First-principles data

We ran PBEsol+D3 on CaCuF5 (C2/c) (remark: not the ground state; doubtful: the moment doesn't fit the electron count, so bands are partly filled on this k-mesh) and found that its largest spin moment on one atom is 0.822 μB.

We ran r²SCAN+rVV10 on Li2MnTeO6 (#5) and found that its largest spin moment on one atom is 2.616 μB.

When the (101) surface of α″-Fe8N (4.1 Å film) is calculated with HISS, the largest spin moment on one atom is 3.285 μB.

When FeCr2O4 (Cmcm) is calculated with r²SCAN+rVV10, the largest spin moment on one atom is 3.504 μB.

When the (010) surface of Li3SbNi2O6 (C2/m) (13.4 Å film) is calculated with DFT-HSE06, the largest spin moment on one atom is 1.729 μB.

We ran HSEsol on the (11-20) surface of InCdTiCl6 (#149) (13.2 Å film) and found that its largest spin moment on one atom is 0.867 μB.

When CsYMnBr6 (#149) is calculated with DFT (LDA), the largest spin moment on one atom is 4.322 μB.

When Mo substituting for P in CuPN2 (I-42d) (6.25% Mo) is calculated with DFT-PBEsol (remark: doubtful: differences from other cells or methods may come from unequal k-meshes, smearings or other settings), the largest spin moment on one atom is 0.497 μB.